{"formula": "rhombohedral SnNi5", "sg": "R32, No. 155", "case": "neutral Sn-on-Ni antisite defect (next to 10 Ni and 2 Sn), 24 atoms per supercell", "xc": "HSE06", "remark": "doubtful: the cells may be in different spin or electronic states, so their differences needn't come from the stated change", "density of states N(E) averaged over approximately E_F ± 0.4 eV [states/eV per atom]": 0.285, "spin polarization near the Fermi level [%]": -15.65, "total magnetic moment per cell [μB]": 10.31, "highest spin magnetic moment among all atomic sites [μB]": 0.927}
{"formula": "TaNb3As2P2", "sg": "Cm", "case": "(010) surface, 6.8 Å film", "xc": "r2SCAN", "vacuum work function [eV]": 4.78}
{"formula": "monoclinic TiZr2S4Se2", "sg": "Cm, No. 8", "case": "two-dimensional crystal, 1 monolayer", "xc": "rVV10", "energy of cleavage [J/m^2]": 0.39}
{"formula": "orthorhombic AgAuK2O4(010) surface", "sg": "Amm2, No. 38", "case": "6.4 Å thick film", "xc": "HSEsol", "theoretical minimum direct energy gap [eV]": 2.005}
{"formula": "orthorhombic AuPt5Ca6", "sg": "Immm, No. 71", "case": "neutral O interstitial, pure-element reservoirs, 24-atom supercell", "xc": "BEEF-vdW", "remark": "doubtful: it includes the strain energy of another functional's geometry", "energy of formation [eV]": -2.49}
{"formula": "monoclinic AlPtW4Nb2", "sg": "Pm, No. 6", "xc": "PET-OMat-S (machine-learned potential)", "shear modulus (VRH average) [GPa]": 98.55, "polycrystalline Young's modulus (Hill) [GPa]": 258.6, "highest phonon frequency at q = 0 for the cell used in the calculation [cm^-1]": 323.4, "mixing energy relative to W6PtAl and Nb6PtAl in the Pm-3 structure [meV/atom]": -8.131, "Poisson's ratio (Voigt–Reuss–Hill average)": 0.312, "speed of sound (longitudinal, polycrystalline) [km/s]": 4.992}
{"formula": "orthorhombic TaAg3Se2Te2", "sg": "Cmm2, No. 35", "xc": "HISS", "theoretical largest energy gap near the Fermi level [eV]": 2.232, "theoretical E_gap (HOMO-LUMO) [eV]": 2.232}
{"formula": "FeRhCu2", "sg": "I-4m2", "case": "(100) surface, 5.5 Å film", "xc": "HSEsol", "remark": "doubtful", "vacuum work function [eV]": 4.49}
{"formula": "Nb5Cr", "sg": "Cmmm", "case": "Zr substituting for Nb (site 2 of 3), 5% Zr", "xc": "SCAN+rVV10", "density of states N(E) averaged over approximately E_F ± 0.4 eV [states/eV per atom]": 1.220}
{"formula": "tetragonal Rh5ZrSi", "sg": "P4/mmm, No. 123", "case": "neutral Ar interstitial, pure-element reservoirs, 28-atom supercell", "xc": "SCAN+rVV10", "remark": "doubtful: it includes the strain energy of another functional's geometry", "energy of formation [eV]": 6.68}
{"formula": "trigonal Zn2Ni3Ti(10-10) surface", "sg": "P-3m1, No. 164", "case": "10.6 Å thick film", "xc": "BEEF-vdW", "vacuum work function [eV]": 4.14}
{"formula": "Pd3In", "sg": "Pm-3m", "case": "Re substituting for Pd, 1 in 24", "xc": "WC", "density of states N(E) averaged over approximately E_F ± 0.4 eV [states/eV per atom]": 0.676}
{"formula": "orthorhombic Pb2MgS3", "sg": "Immm, No. 71", "case": "neutral S-on-Pb antisite defect, 30 atoms per supercell", "xc": "DSH", "theoretical largest energy gap near the Fermi level [eV]": 1.141, "theoretical E_gap (HOMO-LUMO) [eV]": 0.000}
{"formula": "Zn2SrAs2", "case": "film with its surfaces parallel to the (100) planes, roughly 8 angstroms thick, using the ordered phase's crystallographic axes", "xc": "PBEsol", "remark": "doubtful: the gap is so narrow that the bands may be crossed or inverted", "theoretical E_g [eV]": 0.07}
{"formula": "trigonal Ti4HfSe8Te2", "sg": "P-3m1, No. 164", "case": "Al incorporated on the Ti sublattice (site 1 of 2), substitution level 1/12", "xc": "r²SCAN+D3(BJ)", "substitution energy E_sub [eV]": 1.84}
{"formula": "CdInPSe", "sg": "R3m", "case": "(11-20) surface, 10.5 Å film", "xc": "EV93", "theoretical E_g [eV]": 1.54}
{"formula": "tetragonal IrNb", "sg": "P4/mmm, No. 123", "case": "Pd incorporated on the Nb sublattice, substitution level 1/16", "xc": "HSE06", "density of states N(E) averaged over approximately E_F ± 0.4 eV [states/eV per atom]": 0.542}
{"formula": "monoclinic FeSc4Te", "sg": "C2/c, No. 15", "xc": "r2SCAN", "enthalpy of formation [eV atom⁻¹]": -0.44}
{"formula": "tetragonal Zn3NbZr4", "sg": "P4/mmm, No. 123", "xc": "HSE06", "enthalpy of formation [eV atom⁻¹]": -0.18}
{"formula": "hexagonal SnY4N2S", "sg": "P-6m2, No. 187", "case": "Se incorporated on the S sublattice, substitution level 1/4", "xc": "MACE-MPA-0 (machine-learned potential)", "substitution energy E_sub [eV]": 0.58}
{"formula": "monoclinic W3O8", "sg": "P2/c, No. 13", "xc": "PBEsol", "density of states N(E) averaged over approximately E_F ± 0.4 eV [states/eV per atom]": 0.427}
{"formula": "MgLaNi2Ga2", "sg": "P-3m1", "case": "(11-20) surface, 8.4 Å film", "xc": "r2SCAN", "specific surface energy [J/m^2]": 1.33}
{"formula": "Cu2SnS3", "sg": "Cmc21", "case": "(100) surface, 5.7 Å film", "xc": "PBEsol", "EA [eV]": 4.59}
{"formula": "Pd2Au2Cu", "sg": "C2/m", "case": "Cd substituting for Pd (next to 7 Au, 3 Cu and 2 Pd), 25% Cd", "xc": "HSE03", "density of states N(E) averaged over approximately E_F ± 0.4 eV [states/eV per atom]": 0.278}
{"formula": "orthorhombic HgSe(100) surface", "sg": "Pmmn, No. 59", "case": "6.5 Å thick film", "xc": "r2SCAN", "ionisation energy [eV]": 5.74, "measured": "HgSe (F-43m): ionisation energy = 5.8 eV (photoelectric threshold)"}
{"formula": "monoclinic Bi4Sn4Rb3Cs", "sg": "Cm, No. 8", "xc": "SCAN+rVV10", "remark": "doubtful: it includes the strain energy of another functional's geometry", "enthalpy of formation [eV atom⁻¹]": -0.34}
{"formula": "tetragonal GeTe2", "sg": "I-42d, No. 122", "xc": "PET-OMAD-S (machine-learned potential)", "V/N [A^3/atom]": 30.7}
{"formula": "tetragonal Pt3Co(100) surface", "sg": "I4/mmm, No. 139", "case": "7.6 Å thick film", "xc": "HSE06", "theoretical E_g [eV]": 0.00}
{"formula": "orthorhombic ZnNi2Ca2(100) surface", "sg": "Immm, No. 71", "case": "6.1 Å thick film", "xc": "r²SCAN+rVV10", "remark": "doubtful", "density of states N(E) averaged over approximately E_F ± 0.2 eV [states/eV per atom]": 0.498}
{"formula": "wurtzite ZnSe", "sg": "P6_3mc, No. 186", "xc": "HISS", "theoretical largest energy gap near the Fermi level [eV]": 2.958, "theoretical E_gap (HOMO-LUMO) [eV]": 2.958, "measured": "band gap = 2.8 eV (wurtzite, 300 K, direct)"}
{"formula": "monoclinic Bi2IrO6", "sg": "Pc, No. 7", "xc": "SevenNet-l3i5 (machine-learned potential)", "enthalpy of formation [eV atom⁻¹]": -0.96}
{"formula": "Rb2Li2ThO4", "sg": "C2/m", "case": "N substituting for O (4-fold site), 1 in 16", "xc": "SOGGA", "remark": "doubtful: it includes the strain energy of another functional's geometry", "substitution energy E_sub [eV]": 5.31}